First-principles data

Compound	Space group	Case	measured	Theory	Result
Bi1 In3 S6	P21/m, no. 11	-	-	r2SCAN+rVV10	cell volume per atom 23 Å³/atom
Ca3 Mg1 O4	Cmmm, no. 65	Zn(i)	-	r2SCAN, against HSE06's band edges	defect donor level below the conduction band edge 1.59 eV; acceptor ionisation energy (EA − EV) 5.30 eV; ionisation energy of the defect's deepest level with respect to the closer band edge 1.59 eV
ZrSe2	Fd-3m	-	ZrSe2 (P-3m1): cohesive energy = 5.09 eV per atom (heats of formation); ZrSe2 (hexagonal, P-3m1): density = 5.48 g/cm³	DFT (r2SCAN)	density ρ 5.17 g/cc; energy relative to competing phases 9 meV atom⁻¹; E_coh per atom 5.15 eV per atom
Ag3 O4 V1	C2/c, no. 15	neutral v(O)	-	r2SCAN+rVV10	total magnetic moment change ΔM upon vacancy formation 0.00 Bohr magnetons